Formula & Symmetry & System & Functional & Remark & d(Fe–Ge) for the 4 closest Ge atoms [Å] \\
\hline
zinc-blende GeSi & F-43m & Fe on Si's site, ordered model, charge -2, 4 unpaired electrons & DFT (PBEsol) & its small supercell probably lowers the symmetry & 2.33 \\